Simulation summary

Within PBEsol, WCaRa2O6 in Fm-3m is found to have a GH of 68.06 GPa, an E_Hill of 172.0 GPa, an elastic stiffness coefficient c11 of 230.2 GPa, an elastic stiffness coefficient c12 of 66.82 GPa and an elastic stiffness coefficient c44 of 60.25 GPa. Within PET-OMat-S (machine-learned potential), GaIr2LaGe in P4/nmm is found to have a GH of 41.12 GPa, an E_Hill of 112.3 GPa, an elastic stiffness coefficient c11 of 187.8 GPa, an elastic stiffness coefficient c12 of 113.6 GPa, an elastic stiffness coefficient c13 of 116.2 GPa and an elastic stiffness coefficient c33 of 188.6 GPa. ZnHg2Cd2Se4S in Cm was studied in Stillinger-Weber (force field), where its GH equals 26.89 GPa, its E_Hill equals 70.00 GPa, its highest Gamma-point phonon wavenumber of the calculated cell equals 409.4 cm⁻¹, its ΔE_mix vs. Cm Cd2Hg2ZnS5 and Cm Cd2Hg2ZnSe5 equals 3.236 meV atom⁻¹, its isotropic Poisson ratio (VRH) equals 0.302 and its polycrystalline longitudinal sound velocity equals 3.788 km/s. AgTi2Zr3 in P4/mmm was studied in EAM (force field), where its GH equals 30.43 GPa, its E_Hill equals 83.34 GPa, its elastic stiffness coefficient c11 equals 161.6 GPa, its elastic stiffness coefficient c12 equals 66.58 GPa, its elastic stiffness coefficient c13 equals 99.57 GPa and its elastic stiffness coefficient c33 equals 109.9 GPa.